First-principles data

Task: estimate the DFT-r2SCAN result for ZrNiCuIn [F-43m].
Answer: electrons per atom (filled shells, Zr 4d) 3.3, band centre from the Fermi level (filled shells, Zr 4d) -2.37 eV, electrons per atom (filled shells, Ni 3d) 8.9, band centre from the Fermi level (filled shells, Ni 3d) -1.74 eV, electrons per atom (filled shells, Cu 3d) 9.7 and band centre from the Fermi level (filled shells, Cu 3d) -3.38 eV

Task: estimate the DFT-r2SCAN result for La2YZnO [P4/mmm].
Answer: interband ε2 (3 eV) 6.6 and interband ε2 (5 eV) 5.7

Task: estimate the r2SCAN+rVV10 result for Sr2TbPaS6 [P2_1/c].
Answer: electron mass (along a) 38 m_e

Task: estimate the DFT-r2SCAN result for CaCd3F8 [Pm-3m].
Answer: mean Bader basin volume (Ca) 11.2 Å³, mean Bader basin volume (Cd) 13.7 Å³ and mean Bader basin volume (F) 13.2 Å³

Task: estimate the DFT-r2SCAN result for AgTa3O8 [Ibam].
Answer: distance to the next valence band 0.07 eV

Task: estimate the r2SCAN+rVV10 result for LiTl2AgTe4 [I-4].
Answer: hole mass (in the ab plane) 0.59 m_e and hole mass (along c) 0.63 m_e

Task: estimate the DFT-r2SCAN result for NbRh3 [P6_3/mmc].
Answer: reflectance (450 nm) 69 %, reflectance (550 nm) 62 %, reflectance (633 nm) 57 % and reflectance (650 nm) 57 %

Q: What does r2SCAN+rVV10 give for Y4SiSb2 [I-42d]?
A: The net magnetic moment is 0.26 μB/atom.